Computed values

W2MoO9 (P4/mmm, tetragonal) (at 10 GPa) was studied in DFT-PBE, where its volume per atom equals 13.5 Å³ per atom.